Calculated properties

The (10-10) surface of Ta2Nb in P-3m1 (16.1 Å film) was studied in DFT-PBEsol (remark: doubtful: two programs disagree under PBEsol), where its fraction of incident light absorbed by the unsupported film at 589 nm equals 22.54 %.